| formula | symmetry | system | functional | remark | surface energy [J/m²] |
|---|---|---|---|---|---|
| orthorhombic RbLiO (010) surface | Pnma, No. 62 | 8.7 Å film | DFT-LDA | doubtful: it includes the strain energy of another functional's geometry | 0.7 |
| Y3AuAl3Si2 | P-62m | (10-10) surface, 6.0 Å film | DFT (PBEsol) | - | 1.3 |
| tetragonal Ag2CuSbSe4 (100) surface | I-42m, No. 121 | 11.5 Å film | BEEF-vdW | doubtful: it includes the strain energy of another functional's geometry | 0.4 |
| In2Al3As5 | Cm | (010) surface, 6.2 Å film | PET-MAD-S 1.6 (machine-learned potential) | - | 0.8 |
| triclinic LaNiCu2 (110) surface | P-1, No. 2 | 12.1 Å film | MACE-MPA-0 (machine-learned potential) | - | 1.0 |
| tetragonal PtAg5 (110) surface | P4/mmm, No. 123 | 8.0 Å film | hybrid DFT (HSE06) | doubtful: it includes the strain energy of another functional's geometry | 1.0 |
| monoclinic Cs2Ga2As2O (110) surface | C2/m, No. 12 | 11.4 Å film | r2SCAN+D4 | - | 0.4 |
| Ti3V | Cmcm | (001) surface, 8.5 Å film | DFT (r2SCAN) | - | 2.0 |